Computed values

crystal, symmetry, system, method, remark, result
MoF₅ on Si-terminated h-MoSi₂(101̄1), -, -, optB88-vdW//rev-vdW-DF2, the same calculation in rev-vdW-DF2 missed its lab check on binding energies; the surface itself rearranges, free energy of adsorption with harmonic vibrational contributions at 200 °C and 10 Pa -0.96 eV; free energy of adsorption with harmonic vibrational contributions at 300 °C and 10 Pa -0.66 eV; free energy of adsorption with harmonic vibrational contributions at 400 °C and 10 Pa -0.36 eV
reaction 3 MoBr4(g) + 7 SiHCl3(g) + H2(g) → Mo3Si(s) + 6 SiBr2Cl2(g) + 9 HCl(g), -, -, CCSD(T) with measured sublimation enthalpies and rev-vdW-DF2's formation energy of the solid, -, heat of reaction at 298 K (ΔH) -3.47 eV
[Sb(NH₂OH)(OH)₃] dissolved in water, -, "seesaw, singlet, ligand bound by 1 amine N, protonated at O on N; ligand, in any protonation state: hydroxylamine", B3LYP-D4/C-PCM with no outer waters, -, r(Sb–N_amine) 2.630 angstrom; length of the shortest Sb–OH bond 2.023 angstrom; longest Sb–OH bond 2.070 angstrom
HF-mediated Si–N bond breaking with H₃O⁺ participation in the Si(NHSiH₃)₂(NH₂)-NH₂ cluster model of SiN_x in aqueous media, -, "with 3 extra water molecules treated explicitly, 1 mol L⁻¹ preassembled etchant, via an associative pathway", r2SCAN-D4/SMD//B3LYP-D4, "this method missed its lab check; rough, as its top isn't a saddle; ωB97M-V's Si-N barriers are far below those from measured etch rates", activation free energy at 25 °C (largest rise from the reactants or any earlier minimum) 42.7 kJ/mol; log10 of the pseudo-first-order Eyring rate constant per bond in s⁻¹ at 25 °C and 1 mol/L preassociated etchant 5.3
low-density a-InGaZnO₄ (ρ = 4.75 g/cm³), -, "O atom (bonded to 1 Ga and 3 Zn; 3.41 Å from the defect) at interstitial H (charge -1; as H on metal; nearest metals In at 1.7 Å, Zn at 2.8 Å, Ga at 3.6 Å and Ga at 3.8 Å)", LAK on r2SCAN geometries, such values missed their lab check; a learned potential made the glass; usually not the lowest form at this charge, NQCC C_Q for ¹⁷O 3.10 MHz
BPSG with an atomic ratio B:P:Si = 3:2:14 (modeled as Si₂₈B₆P₄O₇₅), -, "one CH4 molecule, at the limiting constriction of one cell, ringed by 4 Si, 1 B, 2 P and 7 O atoms, centre 1.94 Å from the nearest atom of the unperturbed matrix, nearest contact H–O at 2.14 Å", r2SCAN+rVV10, not checked against measurements; the glass is a bond-switching model, "permeation activation energy EP (maximum along the most favorable pathway through the glass, measured from the free gas) 2.03 eV; diffusion barrier (highest point on the lowest-barrier path through the glass, relative to the lowest-energy site) 2.32 eV; zero-point contribution to the permeation barrier 0.18 eV"
monoclinic HfO₂, "P2₁/c, #14", "Tc replacing Hf, net magnetization 1 μB (q = +2), 2 μB (q = +1)", HSE, -, E(+/2+) - E_VBM 1.03 eV; E_CBM - E(+/2+) 4.69 eV
amorphous In-Ga-Zn oxide (In:Ga:Zn = 1:1:4), -, "O atom (bonded to 1 In, 1 Ga and 2 Zn; 3.22 Å from the defect) at an O vacancy (charge 0; the missing O was bonded to 1 Ga and 2 Zn; nearest metals Ga at 1.5 Å, Zn at 1.7 Å, Zn at 1.7 Å, Zn at 3.4 Å and Zn at 3.4 Å)", r²SCAN, such values missed their lab check; a learned potential made the glass, NQCC C_Q for ¹⁷O -2.39 MHz; η (EFG) 0.51
intrinsic stacking fault lying in the (111) plane of random substitutional fcc Al₀.₉₁₇Ge₀.₀₈₃, -, in the absence of segregation, RPBE on r2SCAN geometries, the same calculation in r2SCAN missed its lab check, SFE 87.3 mJ/m²
Cl at the Σ11 (113)[1-10] symmetric tilt grain boundary in fcc Rh, -, "substituting on the most open Rh site, one solute atom per 0.84 nm²", r²SCAN, this method missed its lab check, E_seg vs. substitutional solute in bulk Rh (E_seg < 0: segregation favored) -0.58 eV
amorphous 5:1:3 indium-gallium-zinc oxide, -, "O atom (bonded to 3 In and 1 Zn; 2.53 Å from the defect) at an O vacancy holding two H (charge 0; as two H on metals; the missing O was bonded to 3 In and 1 Zn; nearest metals In at 2.0 Å, In at 2.5 Å, Zn at 2.5 Å, In at 2.7 Å and In at 2.8 Å)", r²SCAN, not checked against measurements; a learned potential made the glass; includes a lasting rearrangement of the glass; with the core hole its sign may differ, initial-state chemical shift of the O 1s binding energy from its mean in the defect-free film 0.22 eV; initial-state O 1s core-level binding energy shift relative to the same atom in the defect-free structure 0.28 eV
*Ru(CH₂CHCHCH₂) → *Ru + *CH₂CHCHCH₂ on Ru(101̄1), -, -, rev-vdW-DF2, this method missed its lab check, "ETS − EIS, with the adsorbed reactant as initial state 0.32 eV"
"SiH₃(NiPr₂) on AlN(0001), top Al atoms three-quarters NH₂-terminated and one-quarter NH₃-terminated", -, "molecular adsorption, coverage 1.00 nm⁻²", r2SCAN+rVV10, the slab has an unscreened polarization field, adsorption-induced deformation energy of the surface 0.00 eV; molecular deformation energy on adsorption 0.01 eV; adsorbate-surface interaction energy relative to the deformed fragments -0.55 eV; nonlocal correlation contribution to the adsorption energy (dispersion) -0.40 eV
gas-phase dissociative electron attachment e⁻ + AlMeEt → AlMe + C2H5⁻, -, -, PBE0-D3(BJ)//ωB97X-D3(BJ), not checked against measurements, thermodynamic energy threshold E_thr at 0 K 2.10 eV
"thermal ALD of RuSi on Ru/Si-terminated CsCl-type RuSi(110) from Ru(EtCp)2, then SiH3N(CH3)2", -, "doses: 10 Pa for 2 s then 100 Pa for 10 s, with 5 s purges", a mean-field microkinetic model on RPBE//rev-vdW-DF2 (worse than guessing on published processes), "this model missed its lab check; growth from the precursor alone may be false; the model has no sink for the precursor's carbon, so any that stays limits growth; no growth of RuSi; that may be false, as this functional puts deposition too far uphill", net Ru deposition per ALD cycle at 300 °C 0.00 atoms/nm²; net Si deposition per ALD cycle at 300 °C 0.00 atoms/nm²; net Ru deposition per ALD cycle at 400 °C 0.00 atoms/nm²; net Si deposition per ALD cycle at 400 °C 0.00 atoms/nm²
ionizing collision of an electron with a free VO₂F molecule producing VOF + O⁺ + 2e, -, -, ωB97M-V//ωB97X-D3(BJ), "not checked against measurements; unsure, as CCSD(T) disagrees", thermodynamic energy threshold E_thr at 0 K 18.88 eV
aqueous F⁻ attack on cluster-modeled low-k organosilicate (Si(CH₃)₃-CH₃) with Si-C bond rupture, -, "explicit solvation by 3 extra waters, 1 molar etchant, direct channel, not via an adduct", ωB97M-V/C-PCM//B3LYP-D4, "this method missed its lab check; the change with temperature is unreliable; B3LYP-D4 and ωB97M-V disagree, so the saddle may be misplaced", decadic logarithm of the Eyring–Polanyi rate per bond in s⁻¹ at 80 °C with etchant at 1 mol dm⁻³ -17.4
gaseous SiH(OMe), -, name: hydrido(methoxo)silicon, ωB97M-V//ωB97X-D3(BJ), -, Si 3p contribution to the orbital from which the electron is removed in vertical ionisation 48 %; Si 3s contribution to the orbital from which the electron is removed in vertical ionisation 25 %; H 1s contribution to the orbital from which the electron is removed in vertical ionisation 19 %; rms radius of the hole orbital for vertical ionization 1.6 angstrom
ZnSe, F-43m, "coherent twin boundary on (111), a rotation twin, under 3% compressive strain along the plane's normal, counting the work against that constant stress", HSE06 on r2SCAN geometries, not checked against measurements, fault energy per unit area 9.9 mJ/m²
the gas-phase reaction SiH2Cl2 + HF → SiH2FCl + HCl, -, -, r2SCAN-D4//PBE0-D3(BJ), -, 298 K reaction enthalpy -45.2 kJ/mol
Cl on the Al site at the coincidence interface between RhAl(110) and O-terminated α-quartz SiO₂(0001), -, "substitution at the most open Al site, coverage one solute per 1.25 nm², 10 and 6 surface cells matched, relative rotation 0°, SiO₂ strained 0.9% and -1.1%", r²SCAN, "not checked against measurements; an idealized interface, with no sites tried inside the SiO2; the partner has distorted; a lower structure may exist; a lower, rearranged form isn't counted; the solute relaxes over 1 Å off that site", E_seg vs. substitutional solute in bulk RhAl (E_seg < 0: segregation favored) -2.91 eV
gaseous HfCpCl, -, name: chloro(cyclopentadienyl)hafnium, binary-encounter-Bethe (BEB) theory on Hartree-Fock orbitals with an ωB97M-V threshold, not checked against measurements; Hartree-Fock's electronic state may differ from DFT's; a ground state's spin is unsure; spin-contaminated, total electron-impact ionization cross section at 50 eV 18.3 Å²; total electron-impact ionization cross section at 70 eV 18.9 Å²; total electron-impact ionization cross section at 100 eV 18.0 Å²; total electron-impact ionization cross section at 200 eV 14.0 Å²; total electron-impact ionization cross section at 500 eV 8.09 Å²; total electron-impact ionization cross section at 1000 eV 4.88 Å²
gaseous ZnH(OtBu), -, name: (tert-butoxo)hydridozinc, ωB97X-D3(BJ), -, zero-point energy 3.602 eV
C substituting for Si at the Σ5 (210)[001] symmetric tilt grain boundary in fluorite NiSi₂, -, one impurity atom per 1.30 nm², RPBE, not checked against measurements; the cut leaves faces that lie above the crystal's plain ones, "ΔW_sep per solute atom (Rice-Wang), as-cleaved solute site, negative for embrittlement 0.83 eV"
dissociation of adsorbed (CH₃)₃CNH₂ into adsorbed (CH₃)₃CNH and H on Mo/N-terminated β-Mo₂N(001), -, -, harmonic transition-state theory on r2SCAN+rVV10//rev-vdW-DF2, the same calculation in rev-vdW-DF2 missed its lab check on barriers, "log10(k1/s⁻¹), forward step, T = 200 °C 3.3; log10(k1/s⁻¹), forward step, T = 300 °C 5.0; log10(k1/s⁻¹), forward step, T = 400 °C 6.2; log10 of the backward rate constant in site⁻¹ s⁻¹ at 300 °C and unit coverages 1.7; log10 of the reaction probability per gas-surface collision at 300 °C 0.0"
SrGa₂, "P6/mmm, #191", DFT-r2SCAN optimised crystal structure, r2SCAN + SOC + Boltzmann transport with a constant mean free path, not checked against measurements, "Δρ⊥/ρ0 (orbital, averaged over three axes, Bλ = 100 T·nm) 0.43 %; Δρ⊥/ρ0 (orbital, averaged over three axes, Bλ = 1000 T·nm) 18 %; longitudinal orbital magnetoresistance Δρ/ρ at Bℓ = 100 T nm, averaged over three axes 0.091 %; longitudinal orbital magnetoresistance Δρ/ρ at Bℓ = 1000 T nm, averaged over three axes 4.3 %"
the gas-phase reaction Fe(allyl)2 → Fe(allyl) + allyl, -, -, ωB97M-V//PBE0-D3(BJ), "not checked against measurements; unsure, as CCSD(T) disagrees; a ground state's spin is unsure", bond dissociation enthalpy (BDE) at 298 K 314.2 kJ/mol; G(products) − G(reactants) at 298 K and 1 bar 255 kJ/mol; G(products) − G(reactants) at 500 K and 1 bar 214 kJ/mol; G(products) − G(reactants) at 700 K and 1 bar 174 kJ/mol
diamond-cubic Ge, "Fd3̄m, #227", "substitutional S, charge-neutral", HSE06 (partly with r2SCAN force constants) + T-matrix and Boltzmann transport, "the same calculation in r2SCAN missed its lab check; rough, as its electronic state depends on the k-points; the force constants are rough", defect density threshold for 10% suppression of κph at T = 300 K 6.8e+18 cm⁻³; defect density threshold for 50% suppression of κph at T = 300 K 1.1e+20 cm⁻³
wurtzite ZnO, "P6₃mc, #186", "C replacing Zn, charge state +2, C relaxed off-center", r²SCAN, -, off-centre shift of carbon relative to the lattice site 0.64 angstrom
SrTiO₃ with the perovskite structure, -, "(001) film at +3% biaxial strain, space group Ima2, pseudocubic axes a ≤ b, single domain at 0 K and fixed strain", GGA-PBEsol, "the same calculation in r2SCAN+rVV10 missed its lab check; the cell is polar, so this may be a frozen ferroelectric's response; omits the quantum motion that keeps real SrTiO3 non-polar", out-of-plane dielectric constant between fields of ±1 MV/cm 68.0; P(1 MV/cm) − P(0) along the film normal 5.93 μC/cm2; capacitive energy density at 1 MV/cm (E ⊥ film plane) 2.93 J/cm³
4H-SiC, P63mc, "vacancy of Si next to a vacancy of Si, on the hexagonal site of Si and the quasi-cubic site of Si, net spin 6 μB at charge -2 and 5 μB at charge -3, in a metastable form at charge -2 and -3", r²SCAN, "the same atoms are lower as another defect; the pair isn't bound at some charges; such barriers missed their lab check, and real ones can be far lower", "non-radiative electron-capture barrier by Marcus theory, starting from charge state -2 0.00 eV"
reaction Al(C2H5)3* → Al(C2H5)2* + C2H5* on Al/Ni-terminated NiAl(110) precovered with 4.3 CO per nm², -, 0.94 nm² of surface per periodic cell, harmonic transition-state theory on optB88-vdW//rev-vdW-DF2, "the same calculation in rev-vdW-DF2 missed its lab check on clean surfaces' barriers; it may split as it lands; may be too fast, as any rise to the separated fragments isn't counted", "log10(k1/s⁻¹), forward step, T = 200 °C 12.1; log10(k1/s⁻¹), forward step, T = 300 °C 12.4; log10(k1/s⁻¹), forward step, T = 400 °C 12.6"